Simulation summary

## HfN₂Sr in P4/nmm, #129
QSGW with the vertex results
quasiparticle band gap from QSGW including vertex corrections: 3.31 eV
minimum direct band gap from QSGW with vertex corrections: 3.31 eV

## Cl₁₀Lu₆Pd in P-1, #2
DFT (r2SCAN) results
mass density: 5.43 g/cm^3
ΔE vs. competing phases: 83 meV/atom
E_coh: 4.55 eV per atom